Task: estimate the DFT-r2SCAN result for RuAl (P2/m, #10).
Answer: near-Fermi-level density of states (DOS, window half-width ≈ 0.4 eV) 0.740 states/eV per atom

Task: estimate the GAM result for AgTlSe2 (C2/m) (remark: doubtful: this method may have relaxed the cell to another structure than the given one).
Answer: near-Fermi-level density of states (DOS, window half-width ≈ 0.4 eV) 0.480 states/eV per atom

Task: estimate the BEEF-vdW result for Sr<sub>2</sub>Mo<sub>4</sub>Si<sub>3</sub>GeC<sub>2</sub> (I4mm, #107).
Answer: near-Fermi-level density of states (DOS, window half-width ≈ 0.4 eV) 0.491 states/eV per atom and energy relative to the composition-weighted average of SrMo<sub>2</sub>Si<sub>2</sub>C and SrMo<sub>2</sub>Ge<sub>2</sub>C in their P4/mmm forms -0.433 meV per atom

Q: What does DFT-r2SCAN give for CaCdSi (P4/nmm, #129)?
A: The near-Fermi-level density of states (DOS, window half-width ≈ 0.4 eV) is 0.186 states/eV per atom and the ω<sub>max</sub>(Γ) of the simulation cell is 268.7 cm⁻¹.

Q: What does r²SCAN+SOC give for Y<sub>6</sub>Zn<sub>4</sub>AlGa (C2/m, #12)?
A: The near-Fermi-level density of states (DOS, window half-width ≈ 0.4 eV) is 0.672 states/eV per atom.

Task: estimate the DFT-PBEsol result for GeSn<sub>10</sub>C (P3m1, #156).
Answer: near-Fermi-level density of states (DOS, window half-width ≈ 0.4 eV) 0.200 states/eV per atom, Voigt–Reuss–Hill shear modulus 19.92 GPa, VRH-averaged elastic modulus E 52.27 GPa, elastic stiffness c11 70.43 GPa, elastic stiffness c12 34.90 GPa and elastic stiffness c13 29.03 GPa

Q: What does DFT-PBEsol give for MgAg<sub>2</sub>Se<sub>4</sub> (I4<sub>1</sub>/a, #88) (remark: doubtful: the average over energy may be far from the value at the Fermi level itself, and can even change the other way)?
A: The near-Fermi-level density of states (DOS, window half-width ≈ 0.4 eV) is 0.305 states/eV per atom.

Task: estimate the DFT-PBEsol result for TiNb<sub>5</sub>W<sub>2</sub>Al<sub>4</sub> (I4mm, #107) (applied [110]–[001] shear of +3.6%).
Answer: near-Fermi-level density of states (DOS, window half-width ≈ 0.4 eV) 0.747 states/eV per atom, strain energy E<sub>s</sub> 4.626 meV per atom and shear stress σ<sub>s</sub> 2.531 GPa

Task: estimate the DFT-PBEsol result for Sc<sub>6</sub>Ir<sub>3</sub>NiPd<sub>2</sub> (Cmmm, #65).
Answer: near-Fermi-level density of states (DOS, window half-width ≈ 0.4 eV) 0.559 states/eV per atom, Voigt–Reuss–Hill shear modulus 57.23 GPa, VRH-averaged elastic modulus E 152.2 GPa, ω<sub>max</sub>(Γ) of the simulation cell 317.5 cm⁻¹, energy relative to the composition-weighted average of Sc<sub>2</sub>IrPd and Sc<sub>2</sub>IrNi in their P4/mmm forms 6.284 meV per atom and Voigt-Reuss-Hill Poisson ratio ν<sub>VRH</sub> 0.329

Task: estimate the DFT-HSE06 result for Au4Sn (I-42m).
Answer: near-Fermi-level density of states (DOS, window half-width ≈ 0.4 eV) 0.184 states/eV per atom and ω<sub>max</sub>(Γ) of the simulation cell 175.0 cm⁻¹

Task: estimate the r²SCAN+rVV10 result for Ag3AuSn (Cm).
Answer: near-Fermi-level density of states (DOS, window half-width ≈ 0.4 eV) 0.263 states/eV per atom

Task: estimate the DFT-HSE06 result for Ca<sub>4</sub>Co<sub>4</sub>BCSi<sub>2</sub> (C2/m, #12).
Answer: near-Fermi-level density of states (DOS, window half-width ≈ 0.4 eV) 0.318 states/eV per atom and ω<sub>max</sub>(Γ) of the simulation cell 938.1 cm⁻¹

Q: What does SCAN give for Zr<sub>2</sub>CoAl<sub>8</sub> (P4/mmm, #123)?
A: The near-Fermi-level density of states (DOS, window half-width ≈ 0.4 eV) is 0.352 states/eV per atom.

Q: What does DFT (LDA) give for LaAg<sub>4</sub> (I4/mmm, #139)?
A: The near-Fermi-level density of states (DOS, window half-width ≈ 0.4 eV) is 0.443 states/eV per atom.

Task: estimate the OFR2 result for Mo3Ni (Pm-3n).
Answer: near-Fermi-level density of states (DOS, window half-width ≈ 0.4 eV) 1.074 states/eV per atom

Task: estimate the OFR2 result for Ti<sub>6</sub>Zn<sub>2</sub>AlIn<sub>3</sub> (I4mm, #107).
Answer: near-Fermi-level density of states (DOS, window half-width ≈ 0.4 eV) 0.872 states/eV per atom